DFT results

* In<sub>4</sub>AlPAs<sub>4</sub> in No. 44: HSEsol calculated E<sub>g</sub> 1.01 eV
* InSn in P4/mmm, -2% uniaxial strain along [100]: LDA (remark: doubtful: the k-mesh, or the interpolation on it, may be too coarse) V/N 25.3 A^3/atom